RPBE predicts that Pd diffusion along the Ru(0001)/Ti-terminated TiN(111) coincidence interface (commensurate 16:13 interface supercell, rotated 13.9°, TiN strained 0.3%/0.3%) (remark: the same calculation in r2SCAN missed its lab check; an idealized interface) has an energy of substitutional Pd above the most favourable Pd configuration there of 0.00 eV and a ΔE(Pd_Ru–V_Ru) vs. the lowest-energy Pd configuration there of 1.43 eV.